Computed values

Ti2VZn in #123 / DFT-r2SCAN / plasma frequency ω_p: 1.88 eV / Fermi velocity v_F (rms): 2.00 ×10⁵ m/s / product of resistivity and mean free path: 30.6 ×10⁻¹⁶ Ω m² / lowest plasma frequency ω_p: 1.53 eV / maximum plasma frequency: 2.03 eV / ρλ product along the best axis: 27.1 ×10⁻¹⁶ Ω m²
K3Ba2UTe6 in #12 / r2SCAN+rVV10 / separation of the two highest valence bands in the VBM spin channel: 0.02 eV